First-principles data

Si4Ge3C (space group P-43m, cubic), +3% biaxial strain in the (111) plane, other dimensions held by GGA-PBEsol => energy difference ΔE with respect to the unstrained lattice 23.28 meV atom⁻¹, direction-averaged in-plane stress σip (positive for tension) 6.542 GPa
Pb6PAs3 (space group R-3m), +1.5% biaxial strain in the (0001) plane by rev-vdW-DF2 => energy difference ΔE with respect to the unstrained lattice 1.627 meV atom⁻¹, direction-averaged in-plane stress σip (positive for tension) 0.506 GPa